First-principles data

compound & theory & d$_{TS}$(Ta-O), breaking bond [Å] & transition-state imaginary-mode wavenumber with immobile slab atoms, sign dropped [1/cm] & net charge on the adsorbate at the saddle point (Bader partitioning) [e] & zero-point energy correction to the forward activation energy [eV] \\
\hline
the reaction Ta(CH3OH)(CH3O)3(NH)* → Ta(CH3O)3(NH)* + CH3OH* on N-terminated ε-TaN(10-11) & rev-vdW-DF2 & 3.40 & 100 & -0.59 & -0.05 \\